Computed values

SnCdBeSiP4 (space group I-4); PET-OMat-S+D3(BJ) (machine-learned potential); G_VRH 41.21 GPa; E_Hill 105.2 GPa; elastic stiffness c11 113.2 GPa; elastic stiffness c12 57.15 GPa; elastic stiffness c13 61.26 GPa; elastic stiffness c33 119.7 GPa
ordered Rb0.5K0.5MgSb (space group P4mm); GGA-PBEsol; G_VRH 14.23 GPa; E_Hill 35.39 GPa; elastic stiffness c11 54.00 GPa; elastic stiffness c12 7.83 GPa; elastic stiffness c13 13.59 GPa; elastic stiffness c33 32.26 GPa
Zn2CaRb2Se3S (space group Cm); GGA-PBEsol; G_VRH 17.15 GPa; E_Hill 42.68 GPa; maximum zone-centre vibrational frequency of the computational cell 257.6 cm^-1; excess enthalpy over a mechanical mixture of C2/m Rb2CaZn2Se4 and C2/m Rb2CaZn2S4 9.172 meV/atom; Poisson's ratio (Voigt–Reuss–Hill average) 0.245; polycrystalline longitudinal sound velocity 3.454 km/s
Bi3PS3 (space group P21/m); PET-OMat-S (machine-learned potential); G_VRH 14.46 GPa; E_Hill 36.18 GPa; Poisson's ratio (Voigt–Reuss–Hill average) 0.251; polycrystalline longitudinal sound velocity 2.599 km/s; aggregate shear-wave velocity VS 1.499 km/s; Debye temperature from elastic constants 163.6 K
Ta-W compound TaW8 (space group I4/mmm); SevenNet-0 (machine-learned potential); G_VRH 31.69 GPa; E_Hill 91.69 GPa; elastic stiffness c11 342.1 GPa; elastic stiffness c12 247.4 GPa; elastic stiffness c13 259.1 GPa; elastic stiffness c33 359.9 GPa
Al2SeSCl2 (space group Pm); HSE06+D3; G_VRH 11.13 GPa; E_Hill 28.35 GPa; excess enthalpy over a mechanical mixture of P3m1 AlSCl and P3m1 AlSeCl 2.552 meV/atom; Poisson's ratio (Voigt–Reuss–Hill average) 0.274
Zr-Ru-Fe compound Zr3RuFe2 (space group P4/mmm); r²SCAN (remark: doubtful); G_VRH 39.98 GPa; E_Hill 108.2 GPa; elastic stiffness c11 241.5 GPa; elastic stiffness c12 74.76 GPa; elastic stiffness c13 65.90 GPa; elastic stiffness c33 211.1 GPa
BaAuNiSn2 (space group P4/nmm); GGA-PBEsol; G_VRH 28.33 GPa; E_Hill 75.60 GPa; elastic stiffness c11 125.9 GPa; elastic stiffness c12 32.89 GPa; elastic stiffness c13 64.44 GPa; elastic stiffness c33 111.0 GPa
Ta3Ni4 (space group I4/mmm); MACE-MPA-0 (machine-learned potential); G_VRH 72.61 GPa; E_Hill 190.8 GPa; elastic stiffness c11 215.2 GPa; elastic stiffness c12 148.5 GPa; elastic stiffness c13 128.7 GPa; elastic stiffness c33 304.5 GPa
U-Au-Al compound UAu2Al2 (space group Cmme); SevenNet-0 (machine-learned potential) (remark: not the ground state); G_VRH 25.16 GPa; E_Hill 70.15 GPa; elastic stiffness c11 139.8 GPa; elastic stiffness c12 90.34 GPa; elastic stiffness c13 102.3 GPa; elastic stiffness c33 126.2 GPa
gallium titanium oxide Ga2Ti2O7 (space group P21/c); MACE-MPA-0 (machine-learned potential); G_VRH 24.87 GPa; E_Hill 66.70 GPa; Poisson's ratio (Voigt–Reuss–Hill average) 0.341; polycrystalline longitudinal sound velocity 5.096 km/s; aggregate shear-wave velocity VS 2.505 km/s; Debye temperature from elastic constants 354.1 K
Y-Au-Bi compound Y2Au2Bi (space group P4/mbm); PET-OMat-S (machine-learned potential); G_VRH 22.39 GPa; E_Hill 60.96 GPa; elastic stiffness c11 94.25 GPa; elastic stiffness c12 68.40 GPa; elastic stiffness c13 59.02 GPa; elastic stiffness c33 97.50 GPa